Simulation summary

1. Fe6AlGa2B6 (iron aluminum gallium boride) (space group C2/m): r²SCAN mean distance from Al to its 2 nearest neighbours 2.244 Å, mean distance from Ga to its 2 nearest neighbours 2.257 Å